Computed values

trigonal Ni2Al3 in P-3m1, vacancy-mediated hafnium diffusion, substitutional on the Al site, paired with an Al vacancy, chemical potentials limited by the elemental phases or spontaneous vacancy formation, competing compounds neglected by PBEsol on r2SCAN geometries (remark: the same calculation in r2SCAN missed its lab check; an upper bound; diffusion in real samples may be far faster) -> Ni-rich activation energy for diffusion via equilibrium vacancies 2.53 eV, Al-rich activation energy for diffusion via equilibrium vacancies 3.57 eV
hexagonal vanadium aluminum carbide in P6_3/mmc, vacancy-mediated zirconium diffusion, occupying the Al lattice site, associated with a missing Al atom by RPBE on r2SCAN geometries (remark: the same calculation in r2SCAN missed its lab check; an upper bound; diffusion in real samples may be far faster) -> activation energy for diffusion including the vacancy formation energy relative to bulk aluminum 3.45 eV